Simulation summary

[ωB97X-D3(BJ)] gaseous Zr(CH3CH(CH3)O)Cl3: electric dipole magnitude = 4.06 D
[HSE06 on r2SCAN+rVV10 geometries] oxygen-doped 2H-MoTe2 (P63/mmc) at a doping concentration of 1.6×10²¹ cm⁻³ (6.25% of Te sites), layered bulk crystal, periodic neutral dopants, pristine r2SCAN+rVV10 cell, no SOC (remark: this method missed its lab check; other states lie between the host-like edges): calculated Eg(doped) − Eg(undoped), taken between host-like band edges = -0.193 eV
[DD-r2SCAN] 3C-SiC [F-43m], Mn on Si's site, net spin 2 μB at charge +1 and 3 μB at charge 0 (remark: such values missed their lab check): E_rel (q = +1, from the q = 0 geometry) = 0.35 eV, SHR in charge state +1, from the geometry of charge state 0 = 5.2, ħΩ (charge +1, +1/0 configuration coordinate) = 58 meV, E_rel (q = 0, from the q = +1 geometry) = 0.38 eV, SHR in charge state 0, from the geometry of charge state +1 = 5.4, ħΩ (charge 0, +1/0 configuration coordinate) = 63 meV
[HSE06 ΔSCF on r2SCAN+rVV10 geometries] Si(100)-(2×1), with one OH and one H on each dimer, and every OH on the same side of the row, surface O atom (bonded to Si, and to Si of the adsorbate; level with the adsorbate-free surface's top heavy atom; one of 2 alike) beside the adsorbed product of the step O-H* + O-Si(SiCl3)Cl2* → (O)2Si(SiCl3)Cl* + HCl (earlier: Si2Cl6 binds at O-H and loses Cl as HCl; SiCl3 = trichlorosilyl), coverage 0.85 per nm² (remark: its lab check passed, but had no case like this; the surface is metastable, as it has a lower form; the product may have lower forms): O 1s binding energy (referenced to the vacuum level of the adsorbate-free surface, calibrated to one measured line) = 536.13 eV
[DFT (PBEsol)] polar orthorhombic (Pca21) Hf0.5Zr0.5O2 with Sr on 6.25% of the cation sites and compensating vacancies on 3.12% of the O sites, clamped to the polar phase's (111) plane at +2% biaxial strain, in its own lowest orientation, one quasi-random Hf15Zr15Sr2O62 cell (remark: not checked against measurements; the best-oriented polar phase is strongly distorted): min(apc, bpc, cpc) = 5.103 Å, intermediate edge length of the pseudocubic cell = 5.133 Å, longest cell edge in the pseudocubic setting = 5.254 Å
[DFT (r2SCAN)] titanium nitride (TiN) [Fm-3m], Hf diffusing by the vacancy mechanism, substituting for Ti, as a complex with a vacant Ti site (remark: not checked against measurements; activation energies built on it missed their lab check): migration barrier in all three dimensions = 4.73 eV, energy of the highest solute–vacancy exchange transition state above the lowest-energy solute–vacancy pair = 4.73 eV
[optB88-vdW//rev-vdW-DF2] the reaction Ti(N(CH3)2)3(Cp)* → Ti(N(CH3)2)2(Cp)* + N(CH3)2* on Si-terminated C54-TiSi2(111) precovered with 3.3 N(CH3)2 per nm², 1.82 nm² cell (remark: the same calculation in rev-vdW-DF2 missed its lab check on clean surfaces' barriers; it binds differently on the clean surface): TS energy shift, covered minus clean surface, gas-referenced = 1.45 eV
[B3LYP-D4/C-PCM] the first intermediate in the aqueous cleavage of the Si-Ge bond of SiH2(OH)-GeH3 (a cluster model of SiGe) by F⁻ with NH4⁺, 3 further explicit waters, etchant at 1 mol/L, its parts already together, associative path; at this point: adduct: distance between the central Si and the leaving Ge = 2.406 Å, new Si–F bond length = 1.869 Å, ∠(new ligand–central atom–leaving group) = 86 degrees
[RPBE] cluster of 5 Zn atoms on Co(0001), lowest-energy flat-lying configuration: shortest Zn-Zn bond length in the cluster = 2.65 Å, shortest distance to a surface Co atom = 2.47 Å, overall charge state of the cluster from Bader charge analysis = 0.42 e, net spin magnetization of the cluster by Hirshfeld partitioning = 0.1 μB, cluster adhesion energy referenced to the unrelaxed gas-phase cluster in its supported shape (positive means bound) = 5.24 eV
[DFT (LDA)] polar orthorhombic (Pca21) HfO2 with Ca on 3.12% of the cation sites and Ta on 6.25% of the cation sites, unstressed, one Hf29Ta2CaO64 SQS, uniform polarization inversion, polar → tetragonal → reversed polar (remark: the same calculation in r2SCAN+rVV10 missed its lab check; real films switch at far lower fields): Ec,int from the path's maximum slope, forward direction = 17.2 MV/cm, backward intrinsic coercive field (maximum-slope estimate from the switching path) = 17.5 MV/cm
[DFT (r2SCAN)] indium gallium oxide (amorphous, 1 In per 5 Ga), Ga atom (bonded to 5 O at 1.85 to 2.03 Å), pristine structure from quench run 6 (remark: such values missed their lab check; a learned potential made the glass): ⁷¹Ga quadrupolar coupling constant C_Q = 11.3 MHz, electric field gradient asymmetry parameter = 0.49
[DFT (r2SCAN)] HfSiO4 [I41/amd], Ti on Hf's site next to a vacancy of O, charge 0, atom: Si with 3 O at 1.65 to 1.68 Å, 1.4 Å from the defect (remark: the vacancy's electrons may be shared out unevenly): Si Bader charge q (ground state) = 2.03 e, Bader charge difference Δq of Si (defective minus pristine crystal) = -1.16 e
[B3LYP-D4/C-PCM] first reaction intermediate in the aqueous-phase scission of the Si–N linkage of Si(OH)3–NHSiH3 (modelling SiNₓ) by F⁻, 4 further explicit waters, etchant at 1 mol/L, associative path; at this point: adduct: distance between the central Si and the leaving N = 1.736 Å, new Si–F bond length = 1.757 Å, ∠(new ligand–central atom–leaving group) = 90 degrees
[r2SCAN ΔSCF on HSE06 geometries] Si3N4 on Si(001), N atom (bonded to 2 Si at 1.62 to 1.68 Å with an angle of 132°; 4.0 Å from the defect's centre; 0.4 Å into the amorphous Si3N4 from the interface) at a Si vacancy (charge 0; 2.5 Å into the Si from the interface) in a stack (remark: atoms' shifts narrowly missed their lab check; one small model of the interface; atoms move off their sites): N 1s CLS vs. the same atom with the defect absent = 0.62 eV
[DFT (r2SCAN)] Mo [Im-3m], ordered alloy with Bi on 1 of 16 Mo sites, neutral Mo15Bi cell of symmetry Pm-3m, in tension along [100], other stresses relaxed: lateral strain normal to both the tensile axis and [010] at 13.5% elongation = -4.1 %, lateral strain normal to both the tensile axis and [010] at 15% elongation = -4.7 %, lateral strain normal to both the tensile axis and [010] at 17.5% elongation = -5.6 %
[rev-vdW-DF2] alpha-cristobalite SiO2 (101) surface carrying 4.9 × 10¹⁴ single silanols/cm², band of the O-H stretch of hydrogen-bonded OH bonded to Hf and Si (one mode per cell) at the reacting site before the step O-HfCl3* + H2Se → O-HfCl2(SeH)* + HCl (earlier: HfCl4 binds at O-H and loses Cl as HCl), simulation cell of 1.6 nm² (remark: such values missed their lab check in r2SCAN+rVV10): harmonic frequency ω = 3392 1/cm